Calculated properties

With B2GP-PLYP-D3(BJ)//ωB97X-D3(BJ), we obtain for the gas-phase ion-pair formation e⁻ + PdMe2(PMe3) → PdMe2⁻ + PMe3⁺ + e⁻ (remark: not checked against measurements) a thermochemical threshold energy at 0 K of 8.57 eV. Calculations on an O vacancy near the Al$_2$O$_3$/4H-SiC(0001) interface (2.9 Å into the amorphous Al2O3 from interface 1, the Si face, (0001), of 4H-SiC against Al2O3, total charge +1, reaction: H in the O vacancy → the vacancy + H on a nearby anion) with r²SCAN (remark: one path at one site in one model; not checked against measurements) yield a forward barrier of 2.26 eV, a reverse barrier of 1.04 eV and a reaction energy (final less initial state) of 1.22 eV. With rev-vdW-DF2, we obtain for the band of the O-H stretch of hydrogen-bonded OH bonded to Si (one mode per cell) at the reacting site before the step O-HfCl3* + tBuOH → O-HfCl2(OtBu)* + HCl (earlier: HfCl4 binds at O-H and loses Cl as HCl) on alpha-cristobalite SiO$_2$ (101) surface carrying 4.9 × 10¹⁴ single silanols/cm² (1.6 nm² per periodic cell) (remark: such values missed their lab check in r2SCAN+rVV10) a harmonic wavenumber of 3487 cm-1. Calculations on P42/nmc-phase HfO$_2$ whose cation sites are 6.25% Sc and whose O sites are 1.56% vacant, the vacancies compensating the dopant (in-plane cell vectors of the polar phase's (111) plane scaled by -1% biaxial strain, own orientation of lowest energy, one special quasi-random Hf$_{30}$Sc$_2$O$_{63}$ cell) with r2SCAN+rVV10 (remark: the tetragonal cell is distorted, and is tetragonal only on average) yield a mean in-plane stress (positive if tensile) of 0.7 GPa.